With r2SCAN, we obtain for polar Pca2₁ Hf₀.₅Zr₀.₅O₂ with cation-site fractions of 9.38% Sc and 9.38% V (fully relaxed, single Hf₁₃Zr₁₃Sc₃V₃O₆₄ SQS) (remark: not checked against measurements) a mean optical permittivity of 5.13.

With rev-vdW-DF2, we obtain for the band of the rock of CH3 bonded to Si (the highest in wavenumber of 3 such; one mode per cell) at the reacting site after the step SiMe3(NMe2) → SiMe3* + NMe2* on bare β-Si3N4(0001) (1.5 nm² cell) (remark: not checked against measurements; the product may have lower forms) an infrared intensity (per cell, field normal to the surface) of 18 km/mol.

With RPBE on r2SCAN geometries, we obtain for Re diffusion by exchange with a vacancy in cubic IrAl (Pm-3m) (replacing aluminum, with an aluminum-site vacancy as its partner) (remark: not checked against measurements; an upper bound; activation energies built on it missed their lab check) a migration barrier (in all three dimensions) of 2.55 eV and a top of the highest hop in which the guest moves (above the lowest guest-vacancy pair) of 1.85 eV.

Calculations on an In atom (bonded to 7 O; 3.20 Å from the defect) at interstitial H (charge +1; as a hydroxyl; nearest metals In at 2.3 Å, In at 2.6 Å, In at 2.7 Å, In at 2.7 Å and Ga at 3.0 Å) in amorphous In-Ga oxide (In:Ga = 2:1) with HSE06 on r2SCAN geometries (remark: such values missed their lab check, which had only other elements; a learned potential made the glass) yield a quadrupole coupling C_Q of ¹¹⁵In of -172 MHz.

Calculations on NH₃-assisted hydrolysis of the Si–N bond in the silicon oxynitride cluster model Si(OSiH₃)₂(NH₂)-NHSiH₃ in aqueous solution (associative attack at 1 molar etchant, with 3 more water molecules included explicitly) with ωB97M-V/SMD//B3LYP-D4 (remark: this method missed its lab check; probably overstates the barrier, as another protonated group would leave first; ωB97M-V's Si-N barriers are far below those from measured etch rates) yield a Gibbs energy barrier at 25 °C (largest rise from the reactants or any minimum reached first) of 50.8 kJ/mol and a log10 of the Eyring rate per bond in s⁻¹ (25 °C, 1 mol/L of etchant) of 3.9.

Calculations on Ga on Zn's site next to a vacancy of Zn in wurtzite ZnO (P63mc) (net spin 2 μB at charge +1 and 1 μB at charge 0) with HSE06 (remark: the carrier changes its orbital on the way; such barriers missed their lab check, and real ones can be far lower) yield a Marcus capture barrier (electron capture at charge +1) of 0.78 eV, a classical capture barrier from the configuration-coordinate curves (hole capture at charge 0) of 0.01 eV and a Marcus capture barrier (hole capture at charge 0) of 0.02 eV.

Calculations on a Zn atom (bonded to 4 O; 2.35 Å from the defect) at interstitial H (charge -1; as H on metal; nearest metals Zn at 1.6 Å, In at 2.0 Å, Zn at 2.4 Å, Zn at 2.6 Å and Zn at 3.2 Å) in amorphous 5:1:6 indium-gallium-zinc oxide with LAK on r2SCAN geometries (remark: such values missed their lab check; a learned potential made the glass; usually not the lowest form at this charge; includes a lasting rearrangement of the glass) yield a quadrupole coupling C_Q of ⁶⁷Zn of -19.2 MHz.

Calculations on a Ga atom (bonded to 4 O; 2.90 Å from the defect) at an O vacancy holding two H (charge +2; as one H on metal and a hydroxyl; the missing O was bonded to 3 In and 1 Zn; nearest metals In at 2.1 Å, In at 2.1 Å, Zn at 2.5 Å, In at 2.6 Å and Zn at 3.2 Å) in amorphous 2:1:3 indium-gallium-zinc oxide with r2SCAN (remark: not checked against measurements; a learned potential made the glass; without the cell's charged background, about 0.2 eV higher per unit of positive charge; with the core hole its sign may differ) yield an initial-state Ga 1s binding-energy shift (relative to its element's mean in the defect-free film) of 0.24 eV and an initial-state Ga 1s binding-energy shift (relative to the same atom without the defect) of 0.04 eV.

Calculations on V_O near the a-Hf₀.₅Zr₀.₅O₂/a-SiO₂ interface (0.3 Å into the amorphous Hf0.5Zr0.5O2 from interface 1, total charge +2, reaction: H in the O vacancy + H on a nearby anion → the vacancy + H2) with r2SCAN (remark: one path at one site in one model; may include a change elsewhere in the stack; more than one step, with one saddle converged; not checked against measurements) yield a forward barrier of 2.03 eV and a reverse barrier of 1.70 eV.

With HSE06, we obtain for Zn on Si's site next to interstitial Li in diamond cubic Si (Fd-3m) (charge 0, spin 1/2, about C1 symmetry, nucleus: Si with 4 Si at 2.36 to 2.37 Å, 7.69 Å from the atom with the most spin) (remark: probably depends on the cell's size) a net spin on the atom (in its Voronoi cell) of 0.024 electrons, a net s spin on the atom (in its PAW sphere) of 0.001 electrons, a net p spin on the atom (in its PAW sphere) of 0.010 electrons and a net d spin on the atom (in its PAW sphere) of 0.001 electrons.

Calculations on breakdown of CH₂CH already adsorbed on rhodium (100) into CH₂* and CH* with rev-vdW-DF2 (remark: not checked against measurements) yield a reaction energy (each species adsorbed separately) of -0.38 eV.

With optB88-vdW//rev-vdW-DF2, we obtain for CH3CH2OH adsorbed on Ru(0001) precovered with 1.9 (MeCp) per nm² (1.59 nm² cell) (remark: the same calculation in rev-vdW-DF2 missed its lab check on clean surfaces; the clean surface's cell may differ in width) a change in adsorption energy from the clean surface (positive if weaker) of 0.06 eV.

With PBEsol on HSE06 geometries, we obtain for Cr at the Si position in zinc-blende carborundum (3C polytype, charge 0, spin 1, about Td symmetry, nucleus: Si with 4 C at 1.89 Å, 4.36 Å from the atom with the most spin, mean of 6 alike) (remark: the isotropic part lacks core polarization) an isotropic ²⁹Si hyperfine coupling a of -0.70 MHz and an axial ²⁹Si hyperfine coupling b (A∥ = a + 2b) of -0.20 MHz.

Calculations on gaseous SiFCl2Br (name: bromodichlorofluorosilane) with G0W0@ωB97X-D3(BJ)//ωB97X-D3(BJ) (remark: not checked against measurements) yield a binding energy of occupied level 10 (counted from the highest, with levels of like energy grouped) of 25.0 eV, a binding energy of occupied level 11 (counted from the highest, with levels of like energy grouped) of 26.0 eV, a binding energy of occupied level 12 (counted from the highest, with levels of like energy grouped) of 26.8 eV and a binding energy of occupied level 13 (counted from the highest, with levels of like energy grouped) of 38.2 eV.

Calculations on perovskite CaTiO3 with 4 Bi for Ca and 4 Sc for Ti in 8 formula units (one quasi-random cell, stress-free, space group Cc) with DD-PBE0 on r2SCAN+rVV10 geometries (remark: not checked against measurements) yield a calculated band gap of 4.0 eV.

Calculations on an O vacancy in the near-interface region of the SiO₂/4H-SiC stack with polar interfaces, model 3 (amorphous SiO₂ on 4H-SiC(000-1) (C face), interface no. 2, 2.3 Å from the interface into the SiO₂, site with 2 Si nearest neighbours) with HSE06 (remark: one site in one model; one charge is only metastable; this method missed its lab check) yield a transition level above valence band of 4H-SiC (+2/0) of -0.30 eV, a transition level below conduction band of 4H-SiC (+2/0) of 3.44 eV, a transition level above valence band of amorphous SiO2 (+2/0) of 2.27 eV, a transition level below conduction band of amorphous SiO2 (+2/0) of 5.20 eV, a transition level above valence band of 4H-SiC (+1/0) of -0.71 eV and a transition level below conduction band of 4H-SiC (+1/0) of 3.84 eV.

With ωB97M-V//r2SCAN+rVV10, we obtain for SiMe3(NMe2) adsorbed on bare amorphous HfO2 (molecular adsorption, coverage 0.84 nm⁻²) (remark: not checked against measurements; one small patch, and a learned potential made the glass) an adsorption energy (negative if bound) of -1.91 eV.

With ωB97X-D3(BJ), we obtain for the product complex of the gas-phase protolysis Cu(iPr-amd) + CH3CH(CH3)OH → Cu(CH3CH(CH3)O) + HiPr-amd (singlet; HiPr-amd: N,N'-diisopropylacetamidine, iPr-amd: N,N'-diisopropylacetamidinate) a Cu-N distance (bond that the reaction breaks) of 1.91 Å, a Cu-N Mayer bond order (bond that the reaction breaks) of 0.60, a H-O distance (bond that the reaction breaks) of 5.55 Å, a H-O Mayer bond order (bond that the reaction breaks) of 0.00, a Cu-O distance (bond that the reaction forms) of 1.81 Å and a Cu-O Mayer bond order (bond that the reaction forms) of 0.84.

Calculations on a Ge_2Si≡Ge• centre near the interface of SiO₂ on relaxed Si₀.₂₅Ge₀.₇₅(001) (0.5 Å into the Si0.25Ge0.75 from interface 2, total charge 0, reaction: Ge-H + HF → Ge-F + H2) with RPBE (remark: one path at one site in one model; not checked against measurements) yield a forward barrier of 1.49 eV.

With r2SCAN, we obtain for Be at the Ga position next to S at the O position in β-gallia (charge -1, at a 4-fold site of Ga and a 3-fold site of O, Cs symmetry, atom: the defect's Be, with 3 O and 1 S as neighbours) an on-site force constant (stiffest axis, with all other atoms held) of 16.6 eV/Å², an on-site force constant (middle axis, with all other atoms held) of 12.8 eV/Å² and an on-site force constant (softest axis, with all other atoms held) of 9.35 eV/Å².

Calculations on gaseous PhCF3 (name: trifluoromethylbenzene) with G0W0@ωB97X-D3(BJ)//ωB97X-D3(BJ) yield a binding energy of occupied level 13 (counted from the highest, with levels of like energy grouped) of 16.6 eV, a binding energy of occupied level 14 (counted from the highest, with levels of like energy grouped) of 17.3 eV, a binding energy of occupied level 15 (counted from the highest, with levels of like energy grouped) of 19.0 eV and a binding energy of occupied level 16 (counted from the highest, with levels of like energy grouped) of 19.9 eV.

Calculations on the reaction Al(C2H5)3* → Al(C2H5)2* + C2H5* on Al-terminated γ-TiAl(110) precovered with 8.8 CH3 per nm² (in-plane cell area 1.37 nm²) with harmonic transition-state theory on r2SCAN+rVV10//rev-vdW-DF2 (remark: the same calculation in rev-vdW-DF2 missed its lab check on clean surfaces' barriers; the layer has a lower arrangement that the search missed; the surface itself rearranges; the search may have missed a lower arrangement of the layer; may include a further rebuilding of the surface; the layer is metastable; the slab's lower magnetic state isn't used; may be too fast, as any rise to the separated fragments isn't counted) yield a log10 of the reaction probability per collision from the gas (300 °C, if the layer doesn't block it) of -11.0.

Calculations on the reaction Ir(CH2CHCHCH2)(Cp)* + O* → Ir(cyclo[CCHCHCHCH])(CH2CHCHCH2)* + OH* on Ir(211) with harmonic transition-state theory on rev-vdW-DF2 (remark: this method missed its lab check on barriers; an adsorbate's ring lies on the surface, and has nearly left its metal; the barrier may be far too high, as the path may not begin at the reactant's lowest pose) yield a log10 of the backward rate constant in s⁻¹ (300 °C, per site at unit coverages) of -12.3.

With r2SCAN+rVV10, we obtain for polar orthorhombic (Pca21) HfO2 with Ca on 3.12% of the cation sites and Mo on 3.12% of the cation sites (stress-free, one quasi-random Hf30CaMoO64 cell, lowest unconstrained path found for polarization reversal in 32 formula units) a volume per cation site (at the transition state) of 33.40 Å³ and a calculated band gap (at the transition state) of 2.6 eV.

With rev-vdW-DF2, we obtain for the Si₂H₆* → SiH₃SiH₂* + H* step on Ni/Si-terminated NiSi(111) carrying 1.9 preadsorbed N,N'-dimethylacetamidinate (Me-amd) ligands per nm² (1.54 nm² cell, Me-amd: N,N'-dimethylacetamidinate) (remark: this method missed its lab check on clean surfaces' barriers; an adsorbed state may be short-lived; the layer rearranges into a higher form than its reference, and a lower one may exist; the search may have missed a lower arrangement of the layer; getting through the layer probably has a higher barrier) an activation barrier from the adsorbed reactant of 0.21 eV.

With rev-vdW-DF2, we obtain for the reaction 1/2 ZrSi2(s) + SiH2I2(g) → 2 Si(s) + 1/2 ZrI4(g) + H2(g) (remark: this method missed its lab check, putting depositions too far uphill) an electronic reaction energy of -0.45 eV, a reaction free energy with each gas at 1 bar (200 °C) of -0.66 eV, a reaction free energy with each gas at 1 bar (300 °C) of -0.70 eV and a reaction free energy with each gas at 1 bar (400 °C) of -0.74 eV.

Calculations on a Zn atom (neighbours O at 1.93, 1.98, 2.02 and 2.40 Å; nearest metal Zn at 2.98 Å; 2.41 Å from the defect) at interstitial H (charge +1; as a hydroxyl; nearest metals Zn at 2.3 Å, Zn at 2.4 Å, Zn at 2.5 Å, Zn at 2.6 Å and Zn at 3.1 Å) in amorphous In-Zn mixed oxide with a molar In-to-Zn ratio of 1:5 with LAK on r2SCAN geometries (remark: such values missed their lab check; a learned potential made the glass) yield a quadrupole coupling C_Q of ⁶⁷Zn of 32.7 MHz and a field-gradient asymmetry η of 0.64.

With LDA + Kubo-Greenwood on PBEsol geometries, we obtain for N atoms randomly occupying interstitial sites in hexagonal cobalt metal (P6₃/mmc) (12.0 for every 100 sites of the host lattice, starting from ferromagnetic order, stationary atoms, mean over transport directions, conductivities of both spins summed) (remark: not checked against measurements; spin mixing could raise it; functionals differ widely on it) a residual resistivity of 69.0 μΩ cm and a residual resistivity per defect concentration of 5.8 μΩ cm per % of sites.

With HSE06 ΔSCF on r2SCAN+rVV10 geometries, we obtain for a C atom (bonded to 3 H and Ga, and to Al of the surface; C-Ga 2.10 Å, C-surface Al 2.08 Å) of intact adsorbed GaMe3 on AlN(0001) with a 3:4 ratio of adsorbed F to top-layer Al (θ = 1.00 nm⁻²) (remark: not checked against measurements; the slab has an unscreened polarization field; at best metastable, as a reacted form is lower; a bond of the surface opens) a core-level C 1s binding-energy shift (relative to C bonded to 3 H and Ga in gaseous GaMe3) of 0.25 eV.

Calculations on a Ga atom (bonded to 4 O; 2.62 Å from the defect) at an O vacancy with one H 2.1 Å away (charge -1; as H on metal; the missing O was bonded to 3 In; the metals nearest to the vacant site are In at 1.8 Å, In at 2.1 Å, In at 2.5 Å, In at 3.7 Å and In at 3.7 Å) in amorphous 3:1:2 indium-gallium-zinc oxide with r2SCAN (remark: such values missed their lab check; a learned potential made the glass; the structure isn't a minimum in HSE06; it may ionize in a larger cell; metals trap two of the electrons, and in HSE06 such forms are almost never as stable as charge +1; the sign means little, as η is near 1) yield a quadrupole coupling C_Q of ⁷¹Ga of -13.8 MHz and a field-gradient asymmetry η of 0.94.

With PBEsol on r2SCAN geometries, we obtain for Cu in solid solution in hexagonal dipalladium silicide (P-62m) (chemical-potential range limited by precipitation of the pure elements or by vacancies forming spontaneously, without other compounds as competing phases) (remark: not checked against measurements; this route is in doubt) an equilibrium activation energy of diffusion as an interstitial, from its most stable site (Pd-rich) of 2.78 eV and an equilibrium activation energy of diffusion as an interstitial, from its most stable site (Si-rich) of 2.79 eV.

Calculations on the Si₃H₈* → SiH₃SiH₂SiH₂* + H* step on Si-terminated NbSi₂(10-12) at a N(CH₃)₂ precoverage of 3.9 nm⁻² (in-plane cell area 1.53 nm²) with harmonic transition-state theory on rev-vdW-DF2 (remark: this method missed its lab check on clean surfaces' barriers; the surface itself rearranges; the layer rearranges into a higher form than its reference, and a lower one may exist; any barrier to entering the layer is left out) yield a log10 of the reaction probability per collision from the gas (300 °C, if the layer doesn't block it) of -2.6.